Calculated properties

NaPrSe2 (R-3m, No. 166); GAM; D(E) averaged from about 0.2 eV below to about 0.2 eV above E_F: 1.591 states/eV per atom; Fermi velocity averaged over the Fermi surface: 0.520 10⁵ m/s; electron spin polarization in an energy window around E_F: 100 %; maximum atom-resolved spin moment: 2.179 Bohr magnetons
Pt2Mo-type MoNi2 (Immm); HSE; D(E) averaged from about 0.2 eV below to about 0.2 eV above E_F: 0.462 states/eV per atom; Fermi velocity averaged over the Fermi surface: 5.839 10⁵ m/s
Sr2PtAl (Amm2, No. 38); GGA-PBEsol; D(E) averaged from about 0.2 eV below to about 0.2 eV above E_F: 0.630 states/eV per atom; Fermi velocity averaged over the Fermi surface: 4.171 10⁵ m/s; polycrystalline shear modulus in the Voigt-Reuss-Hill approximation: 15.27 GPa; Hill Young's modulus E_H: 40.35 GPa; unscreened plasma energy averaged over polarisation directions: 3.491 eV; direction-averaged resistivity scaling figure of merit (ρ_0λ): 21.71 10⁻¹⁶ Ω m²
Ti3S2Se4 (P3m1, No. 156); LDA; D(E) averaged from about 0.2 eV below to about 0.2 eV above E_F: 0.319 states/eV per atom
Zn2Si (Fm-3m, No. 225); MS-B86bl; D(E) averaged from about 0.2 eV below to about 0.2 eV above E_F: 0.213 states/eV per atom; Fermi velocity averaged over the Fermi surface: 10.24 10⁵ m/s
Hf2Pd2LiAg (Amm2, No. 38); BEEF-vdW; D(E) averaged from about 0.2 eV below to about 0.2 eV above E_F: 0.426 states/eV per atom
Zr2CoSi2 (C2/m, No. 12), -2% uniaxial strain along [100]; r2SCAN+SOC; D(E) averaged from about 0.2 eV below to about 0.2 eV above E_F: 0.647 states/eV per atom
TiNi5Al4 (P4/mmm, No. 123), on the lattice of ScNi5Al4; r2SCAN+rVV10; D(E) averaged from about 0.2 eV below to about 0.2 eV above E_F: 0.638 states/eV per atom
Sc2HfIn3 (P4/mmm, No. 123); WC; D(E) averaged from about 0.2 eV below to about 0.2 eV above E_F: 0.953 states/eV per atom
Cu5Ge (R32), +1.6% biaxial strain in the (0001) plane; GGA-PBEsol; D(E) averaged from about 0.2 eV below to about 0.2 eV above E_F: 0.299 states/eV per atom; total energy per atom referenced to zero strain: 5.147 meV per atom; direction-averaged in-plane stress σ_ip (positive for tension): 4.067 GPa
V2TaSn (Cmcm, No. 63), -1.5% biaxial strain in the (001) plane; GGA-PBEsol; D(E) averaged from about 0.2 eV below to about 0.2 eV above E_F: 0.876 states/eV per atom; total energy per atom referenced to zero strain: 7.303 meV per atom; direction-averaged in-plane stress σ_ip (positive for tension): -4.895 GPa
Hf3TiCN3 (Pmm2, No. 25); GGA-PBEsol (remark: doubtful: the k-mesh, or the interpolation on it, may be too coarse); D(E) averaged from about 0.2 eV below to about 0.2 eV above E_F: 0.319 states/eV per atom
Rh3Hg2Sb (P-3m1); vdW-DF-cx; D(E) averaged from about 0.2 eV below to about 0.2 eV above E_F: 0.730 states/eV per atom
Ru2Pt (R32, No. 155); rMS-RPBEl; D(E) averaged from about 0.2 eV below to about 0.2 eV above E_F: 1.066 states/eV per atom
tetragonal Pt2Si, +2% uniaxial strain along [001], other dimensions held; HSE; D(E) averaged from about 0.2 eV below to about 0.2 eV above E_F: 0.202 states/eV per atom; Fermi velocity averaged over the Fermi surface: 12.93 10⁵ m/s; total energy per atom referenced to zero strain: 5.154 meV per atom; stress along the uniaxial loading direction (positive for tension): 5.300 GPa
Be5Zr (P6/mmm, No. 191); PBEsol+SOC; D(E) averaged from about 0.2 eV below to about 0.2 eV above E_F: 0.286 states/eV per atom
B19 MoRh (Pmma, No. 51), +1.2% uniaxial strain along [010]; HISS; D(E) averaged from about 0.2 eV below to about 0.2 eV above E_F: 0.599 states/eV per atom; Fermi velocity averaged over the Fermi surface: 6.414 10⁵ m/s; total energy per atom referenced to zero strain: 3.215 meV per atom; stress along the uniaxial loading direction (positive for tension): 6.189 GPa
IrAl6Si2 (P-62m, No. 189); rSCAN; D(E) averaged from about 0.2 eV below to about 0.2 eV above E_F: 0.179 states/eV per atom
Mg2LaPd2 (I4/mmm, No. 139); r2SCAN+SOC; D(E) averaged from about 0.2 eV below to about 0.2 eV above E_F: 0.449 states/eV per atom
Cd4SnTe5 (R-3m, No. 166), on the lattice of Pb4SnTe5; GGA-PBEsol; D(E) averaged from about 0.2 eV below to about 0.2 eV above E_F: 0.248 states/eV per atom
Co2NbSi3 (P-4m2); MVS; D(E) averaged from about 0.2 eV below to about 0.2 eV above E_F: 0.439 states/eV per atom
V3Mo2 (R-3m, No. 166), at 6 GPa; r²SCAN; D(E) averaged from about 0.2 eV below to about 0.2 eV above E_F: 0.782 states/eV per atom
Ti2TaGe (Fm-3m, No. 225), on the lattice of Ti2TaSn; GGA-PBEsol; D(E) averaged from about 0.2 eV below to about 0.2 eV above E_F: 0.796 states/eV per atom; Fermi velocity averaged over the Fermi surface: 3.147 10⁵ m/s; unscreened plasma energy averaged over polarisation directions: 3.626 eV; direction-averaged resistivity scaling figure of merit (ρ_0λ): 12.25 10⁻¹⁶ Ω m²
Sc2GaC (R3m), on the lattice of Ti2GaC; GGA-PBEsol; D(E) averaged from about 0.2 eV below to about 0.2 eV above E_F: 0.582 states/eV per atom; Fermi velocity averaged over the Fermi surface: 3.435 10⁵ m/s; unscreened plasma energy averaged over polarisation directions: 4.276 eV; Drude ħω_p (ab-plane component): 4.846 eV; c-axis Drude plasma frequency: 2.809 eV; direction-averaged resistivity scaling figure of merit (ρ_0λ): 12.44 10⁻¹⁶ Ω m²